formula	space group	case	functional	remark	result
tungsten monosulfide (WS)	P6̄m2, No. 187	-	LDA	-	density of states within about 0.2 eV of the Fermi level 0.815 states/eV per atom; mean Fermi velocity 6.021 10⁵ m/s
Ge₇Sn₃	R3m, No. 160	+1.5% biaxial strain in the (0001) plane	PBE	-	density of states within about 0.2 eV of the Fermi level 0.122 states/eV per atom; energy relative to the unstrained cell 3.814 meV/atom; mean in-plane stress, positive in tension 1.500 GPa
RhRu	R3̄m, No. 166	-	PBEsol	doubtful: the average over energy may be far from the value at the Fermi level itself, and can even change the other way	density of states within about 0.2 eV of the Fermi level 1.026 states/eV per atom
CrO₃V	R3̄, No. 148	-	RPBE	-	density of states within about 0.2 eV of the Fermi level 0.525 states/eV per atom; spin polarisation near the Fermi level -99.99 %; largest spin moment on one atom 2.580 μB
CuBr2	C2/m	+0.8% biaxial strain in the (001) plane	LDA	-	density of states within about 0.2 eV of the Fermi level 0.679 states/eV per atom; mean Fermi velocity 3.448 10⁵ m/s
C₃Sn₅	P4̄3m, No. 215	-	LDA	doubtful	density of states within about 0.2 eV of the Fermi level 0.157 states/eV per atom
AuCu₄Y	F4̄3m, No. 216	+1.5% biaxial strain in the (001) plane	PBE	-	density of states within about 0.2 eV of the Fermi level 0.554 states/eV per atom; energy relative to the unstrained cell 2.524 meV/atom; mean in-plane stress, positive in tension 2.049 GPa
C₂NbTa	R3̄m, No. 166	+2.4% biaxial strain in the (0001) plane	LDA	-	density of states within about 0.2 eV of the Fermi level 0.364 states/eV per atom; mean Fermi velocity 7.011 10⁵ m/s
PtNiCo3	P3m1	-	AM05	-	density of states within about 0.2 eV of the Fermi level 0.936 states/eV per atom; spin polarisation near the Fermi level -64.86 %; largest spin moment on one atom 1.802 μB
As₂GaIn	R3̄m, No. 166	+1.6% biaxial strain in the (0001) plane	PBE+D4	-	density of states within about 0.2 eV of the Fermi level 0.528 states/eV per atom; mean Fermi velocity 7.942 10⁵ m/s; energy relative to the unstrained cell 2.273 meV/atom; mean in-plane stress, positive in tension 1.260 GPa
GaLi₃	Fm3̄m, No. 225	-	r2SCAN	-	density of states within about 0.2 eV of the Fermi level 0.377 states/eV per atom; mean Fermi velocity 8.531 10⁵ m/s
N₂NbTa	P6̄m2, No. 187	+4.5% uniaxial strain along [11-20]	PBE	-	density of states within about 0.2 eV of the Fermi level 0.075 states/eV per atom; energy relative to the unstrained cell 32.52 meV/atom; uniaxial stress, positive in tension 20.61 GPa
AlSi₃Ti₄	Pm, No. 6	-2.4% biaxial strain in the (010) plane	LDA	-	density of states within about 0.2 eV of the Fermi level 0.523 states/eV per atom
Ge₃Ni₂PdTaTi₂	Amm2, No. 38	-	vdW-DF	doubtful: the average over energy may be far from the value at the Fermi level itself, and can even change the other way	density of states within about 0.2 eV of the Fermi level 0.599 states/eV per atom
tantalum monophosphide (TaP)	P6̄m2, No. 187	-	PW91	-	density of states within about 0.2 eV of the Fermi level 0.157 states/eV per atom; mean Fermi velocity 4.055 10⁵ m/s
CCrHfN	P3m1, No. 156	-	revPBE	-	density of states within about 0.2 eV of the Fermi level 0.412 states/eV per atom; mean Fermi velocity 3.070 10⁵ m/s